DFT results

- InPbCsCl₆ [P312], -2.4% [112̄0] uniaxial strain: HSE06+BSE binding energy of the lowest direct exciton 1.364 eV, energy of the lowest bright exciton 3.410 eV, refractive index at 589 nm with excitons 1.915
- CdMgSSe [P3m1], (0001) biaxial strain, ε = -1%: PET-OMAD-S (machine-learned potential) energy relative to the unstrained cell 1.315 meV/atom, mean in-plane stress, positive in tension -0.842 GPa
- Al₂NiRu₂Ti [Cmmm]: PET-OMat-S (machine-learned potential) volume 13.5 Å³/atom
- ZnTe (zinc telluride) [I4/m]: r2SCAN+D3(BJ)-ATM (remark: doubtful: it includes the strain energy of another functional's geometry) formation energy -0.38 eV/atom; vs experiment: ZnTe (zincblende, F-43m): formation enthalpy = -120.5 kJ/mol (298 K)
- Nb5Fe [P4/mmm], +1.6% biaxial strain in the (001) plane, other dimensions held: TASK net magnetic moment 0.09 μB/atom
- Sr₄O₂SBr₂ [C2/m]: rSCAN calculated smallest direct gap 2.925 eV
- HgIn2Se2Te2 [C2]: PBEsol lowest optical phonon at the zone centre (negative if imaginary) 37.71 cm⁻¹
- Zn₂HgCd₅Se₈ [P3m1]: PET-OMAD-S (machine-learned potential) lowest optical phonon at the zone centre (negative if imaginary) 16.17 cm⁻¹, mean lattice thermal conductivity at 300 K 1.515 W/(m K), lattice thermal conductivity across the c axis at 300 K 1.768 W/(m K), lattice thermal conductivity along the c axis at 300 K 1.009 W/(m K), mean lattice thermal conductivity at 300 K with a single isotope of each element 1.537 W/(m K)
- ZnPd₃Ca₂ [R3̄m]: MACE-MPA-0 (machine-learned potential) lowest optical phonon at the zone centre (negative if imaginary) 68.37 cm⁻¹
- Rb3YBr6 [R-3], on the lattice of Rb3ScBr6: DSH calculated band gap 7.59 eV
- SrCdF4 [I41/a]: HSE06 (remark: without LO-TO splitting) highest zone-center phonon frequency 386 cm-1
- Y₂AsO₂ [I4/mmm]: HSE06 (remark: without LO-TO splitting) highest zone-center phonon frequency 572 cm-1
- ordered AlI₀.₅Br₀.₅ [C2/m]: PET-OMat-S+D3(BJ) (machine-learned potential) volume 35.6 Å³/atom
- ScInCu₂O₄ [C2/m]: PET-OMAD-S (machine-learned potential) shear modulus (Hill average) 36.08 GPa, Young's modulus (Hill average) 99.56 GPa, Poisson's ratio (Hill average) 0.380, longitudinal speed of sound in a polycrystal 5.792 km/s, transverse speed of sound in a polycrystal 2.551 km/s, elastic Debye temperature 363.4 K
- TaMg₂N₃ [C2/c]: PBEsol bulk modulus 154 GPa
- MgY2Ag [Fm-3m]: HSE06 calculated band gap 0.00 eV